crystal, system, method, remark, result
amorphous In-Zn oxide (In:Zn = 1:1), "In atom (bonded to 5 O; 3.33 Å from the defect) at interstitial H (charge +1; as a hydroxyl; nearest metals Zn at 2.5 Å, Zn at 2.5 Å, In at 2.8 Å, In at 2.9 Å and In at 3.1 Å)", DFT (r2SCAN), "not checked against measurements; a learned potential made the glass; without the cell's charged background, about 0.2 eV higher per unit of positive charge; with the core hole its sign may differ", initial-state chemical shift of the In 1s binding energy from its mean in the defect-free film 0.18 eV; defect-induced initial-state shift in the In 1s binding energy of the same atom -0.02 eV
the aqueous half-reaction [SnCl(H2O)5]³⁺ + 2 e⁻ ⇌ [SnCl(H2O)3]⁺ + 2 H2O, -, LC-ωPBE-D3(BJ)/SMD//B3LYP-D4 with no outer waters and a literature proton hydration energy, the same calculation in ωB97M-V/SMD missed its lab check; the method's mean absolute error on like measurements is 0.44 V, E° vs SHE 0.96 V